DFT results

Calculations on TiZr2O6 in #71 with LDA yield an a of 3.516 Å, a b of 4.944 Å, a c of 10.42 Å, a crystallographic density D_x of 5.982 g cm⁻³, an average nearest-neighbor distance ⟨d_NN⟩ of 2.099 Å and a distance from titanium to the closest atom in its first coordination shell of 2.073 Å.